DFT results

Within the study of doping limits (r2SCAN+rVV10, against HSE06's band edges), CdRh<sub>2</sub>Se<sub>4</sub> (Fd-3m) is found to have a p-type Fermi-level pinning energy above the valence-band maximum of -0.10 eV and a CBM energy minus n-type Fermi-level pinning energy of -0.08 eV.
Within the study of doping limits (r2SCAN+rVV10, against HSE06's band edges), Mg<sub>2</sub>GaSbN<sub>4</sub> (Pc) is found to have a p-type Fermi-level pinning energy above the valence-band maximum of 1.29 eV, a CBM energy minus n-type Fermi-level pinning energy of 0.59 eV and a minimum of the electron and hole doping limits of 0.59 eV.
Within the study of doping limits (r2SCAN, against HSE06's band edges), LiScIrSb (F-43m) is found to have a p-type Fermi-level pinning energy above the valence-band maximum of -0.60 eV and a CBM energy minus n-type Fermi-level pinning energy of 1.70 eV.
Within the study of doping limits (r2SCAN, against HSE06's band edges), KCuIr2S4 (P-3m1) is found to have a p-type Fermi-level pinning energy above the valence-band maximum of 0.20 eV and a CBM energy minus n-type Fermi-level pinning energy of 1.68 eV.
orthorhombic bismuth metasilicate (Cmc2<sub>1</sub>) was studied in the study of doping limits (r2SCAN, against HSE06's band edges), where its p-type Fermi-level pinning energy above the valence-band maximum equals 1.23 eV.
Within the study of doping limits (r2SCAN+rVV10, against HSE06's band edges), silicon(IV) selenide (SiSe<sub>2</sub>) (I-42d) is found to have a p-type Fermi-level pinning energy above the valence-band maximum of -0.48 eV, a CBM energy minus n-type Fermi-level pinning energy of 0.14 eV and a larger of the n-type and p-type doping limits of 0.14 eV.
Within the study of doping limits (r2SCAN+rVV10, against HSE06's band edges), Cs2SrO2 (R-3m) is found to have a p-type Fermi-level pinning energy above the valence-band maximum of 0.57 eV, a CBM energy minus n-type Fermi-level pinning energy of -0.21 eV and a minimum of the electron and hole doping limits of -0.21 eV.
Within the study of doping limits (r2SCAN, against HSE06's band edges), BaSnTeO<sub>6</sub> (P312) is found to have a p-type Fermi-level pinning energy above the valence-band maximum of 1.90 eV.